{"compound": "orthorhombic tridymite (SiO2)", "space_group": "#20", "method": "GLLB-SC", "remark": "doubtful", "hole mass (harmonic mean over directions) [m_e]": 2.864}
{"compound": "SnReS2Te2", "space_group": "#156", "method": "DFT (LDA)", "density of states within about 0.2 eV of the Fermi level [states/eV per atom]": 0.718}
{"compound": "InAl3O6", "space_group": "#146", "method": "SevenNet-l3i5+D3(BJ) (machine-learned potential)", "shear modulus (Hill average) [GPa]": 110.9, "Young's modulus (Hill average) [GPa]": 282.6, "elastic constant C11 [GPa]": 395.3, "elastic constant C12 [GPa]": 162.1, "elastic constant C13 [GPa]": 110.0, "elastic constant C33 [GPa]": 340.0}
{"compound": "PbSi5N8", "space_group": "#166", "system": "ε_biax = +4.5% in the (0001) plane", "method": "DFT (PBEsol)", "remark": "doubtful", "mean electronic relative permittivity": 6.814}
{"compound": "TmLaMn2Ag4", "space_group": "Cmcm", "method": "DFT (PBE)", "lattice constant a [Å]": 4.555, "lattice constant b [Å]": 16.80, "lattice constant c [Å]": 9.195}
{"compound": "In2Ga3TiSb6", "space_group": "Pmm2", "method": "DFT (PBEsol)", "density of states within about 0.4 eV of the Fermi level [states/eV per atom]": 0.312, "spin polarisation near the Fermi level [%]": 60.15, "largest spin moment on one atom [μB]": 0.705}
{"compound": "ZrTe2", "system": "sheet", "method": "MS2", "density of states within about 0.2 eV of the Fermi level [states/eV per atom]": 0.279}
{"compound": "NiRh2O4", "space_group": "#227", "method": "DFT (LDA)", "remark": "not the ground state", "magnetic moment [μB/atom]": 0.0}
{"compound": "Rb2PbGeO4", "space_group": "#5", "system": "cell parameters taken from Cs2PbGeO4", "method": "DFT (r2SCAN)", "remark": "doubtful", "electron effective mass [m_e]": 1.71}
{"compound": "BeBi2TiO6", "space_group": "#99", "method": "PBE+D3(BJ)", "calculated band gap [eV]": 1.7}
{"compound": "In2GaAlS6", "space_group": "P-6m2", "method": "DFT (PBEsol)", "calculated smallest direct gap [eV]": 0.372}
{"compound": "Cs3Cl2Br", "space_group": "#71", "method": "PET-MAD-S 1.6 (machine-learned potential)", "remark": "without LO-TO splitting", "highest zone-center phonon [cm-1]": 114}
{"compound": "spinel CoRh2O4", "system": "ε_biax = -1.5% in the (001) plane", "method": "PET-OMat-S (machine-learned potential)", "energy relative to the unstrained cell [meV/atom]": 3.241, "mean in-plane stress, positive in tension [GPa]": -3.279}
{"compound": "Mg2Zn5O7", "space_group": "R3m", "system": "+1% biaxial strain in the (10-10) plane", "method": "MACE-MPA-0+D3(BJ) (machine-learned potential)", "volume [Å³/atom]": 12}
{"compound": "Re2SSe3", "space_group": "#156", "method": "PBE+D3(BJ)", "formation energy [eV/atom]": -0.2}
{"compound": "Ti3Ag5", "space_group": "#123", "method": "DFT (PBEsol)", "volume [Å³/atom]": 17}
{"compound": "2H-PbI2", "space_group": "P-3m1", "system": "-0.75% biaxial strain in the (0001) plane", "experiment": "unstrained PbI2 (P-3m1): band gap 2.3 eV", "method": "GW (G0W0@LDA)", "calculated smallest direct gap [eV]": 3.120}
{"compound": "Y4GaN5", "space_group": "#166", "method": "MACE-MPA-0 (machine-learned potential)", "formation energy [eV/atom]": -1.3}
{"compound": "Cd3Zn3S5Se", "space_group": "#156", "method": "MACE-MPA-0 (machine-learned potential)", "bulk modulus [GPa]": 55}
{"compound": "Ir2Pd4Ge2Si", "space_group": "Pm", "method": "DFT (r2SCAN)", "remark": "doubtful: it includes the strain energy of another functional's geometry", "formation energy [eV/atom]": -0.4}
{"compound": "NdCoCu4In", "space_group": "#62", "method": "DFT (PBE)", "volume [Å³/atom]": 16}
{"compound": "Mg2Cd2Se3Te", "space_group": "#156", "method": "DFT (r2SCAN)", "calculated band gap [eV]": 1.5}
{"compound": "HfGeSi", "space_group": "#15", "method": "PET-OMat-S (machine-learned potential)", "bulk modulus [GPa]": 124}
{"compound": "MgCd", "space_group": "#227", "method": "DFT (PBE)", "remark": "without LO-TO splitting", "highest zone-center phonon [cm-1]": 242}